Q: What does SevenNet-l3i5 (machine-learned potential) give for Hf3Cd2MgN6 (P31m, no. 157)?
A: The polycrystalline shear modulus in the Voigt-Reuss-Hill approximation is 51.22 GPa, the aggregate Young's modulus Y (VRH) is 139.4 GPa, the highest Gamma-point phonon wavenumber of the calculated cell is 633.9 cm-1, the enthalpy of mixing ΔH_mix from the P3m1 end members MgHfN2 and CdHfN2 is 6.487 meV per atom, the Voigt-Reuss-Hill Poisson ratio ν_VRH is 0.361 and the vL (polycrystal) is 5.118 km/s.